DFT results

PET-MAD-S 1.6 (machine-learned potential) run on cubic Al₃F₁₂Ga (space group Im3̄m) finished: bulk modulus = 129 GPa